DFT results

At the r²SCAN level, bcc copper shows a density of states within about 0.2 eV of the Fermi energy of 0.296 states/eV per atom, a Fermi velocity averaged over the Fermi surface of 11.28 10⁵ m/s, an elastic stiffness coefficient c$_{11}$ of 157.1 GPa, an elastic stiffness coefficient c$_{12}$ of 164.4 GPa and an elastic stiffness coefficient c$_{44}$ of 113.2 GPa.
At the r²SCAN level, Ti6HfAl (space group P-6m2) shows a density of states within about 0.2 eV of the Fermi energy of 0.812 states/eV per atom.
According to GGA-PBEsol, orthorhombic SnGa$_{2}$GeP$_{4}$ (space group Fmm2, #42) has a density of states within about 0.2 eV of the Fermi energy of 0.250 states/eV per atom.
According to HSE, YbFeIn2 (space group Cmcm) has a density of states within about 0.2 eV of the Fermi energy of 0.369 states/eV per atom, a spin polarization ratio near the Fermi energy of -20.63 % and a largest on-site spin moment of 3.028 Bohr magnetons.
According to r²SCAN, rhombohedral AgPd$_{2}$Sn$_{4}$ (space group R$\bar{3}$m, #166) (using the AgCu$_{2}$Sn$_{4}$ cell parameters) (remark: doubtful) has a density of states within about 0.2 eV of the Fermi energy of 0.330 states/eV per atom.
At the r²SCAN level, Ti2Pt3 (space group Cmcm) (+1.6% uniaxial strain along [001]) shows a density of states within about 0.2 eV of the Fermi energy of 0.579 states/eV per atom, an E$_{strained}$ − E$_{unstrained}$ of 2.953 meV atom⁻¹ and a tension-positive uniaxial stress of 3.937 GPa.
According to r²SCAN+SOC, tetragonal AgInGa$_{5}$ (space group P4/mmm, #123) (ε$_{biax}$ = +1.2% in the (110) plane) has a density of states within about 0.2 eV of the Fermi energy of 0.353 states/eV per atom and a mean in-plane normal stress in the tension-positive convention of -0.339 GPa.
At the r²SCAN+SOC level, orthorhombic LaZr$_{2}$Ge (space group Cmcm, #63) shows a density of states within about 0.2 eV of the Fermi energy of 1.066 states/eV per atom.